Formula & Symmetry & System & Functional & Remark & Result \\
\hline
monoclinic hafnium oxide & P2$_1$/c, monoclinic & nitrogen–hydrogen complex (N$_\text{O}$–H$_\text{i}$), lowest-energy configuration for each charge state & r²SCAN & not checked against measurements & lowest principal value of the elastic dipole (positive if it expands the crystal) (charge +2, Fermi level at the valence band top) -0.3 eV; middle principal value of the elastic dipole (positive if it expands the crystal) (charge +2, Fermi level at the valence band top) 5.5 eV; highest principal value of the elastic dipole (positive if it expands the crystal) (charge +2, Fermi level at the valence band top) 9.6 eV \\
4H-SiC & P63mc & interstitial Au, in its lowest form at each charge & r²SCAN & not checked against measurements & lowest principal value of the elastic dipole (positive if it expands the crystal) (charge +1, Fermi level at the valence band top) 23.3 eV; middle principal value of the elastic dipole (positive if it expands the crystal) (charge +1, Fermi level at the valence band top) 26.9 eV; highest principal value of the elastic dipole (positive if it expands the crystal) (charge +1, Fermi level at the valence band top) 27.3 eV \\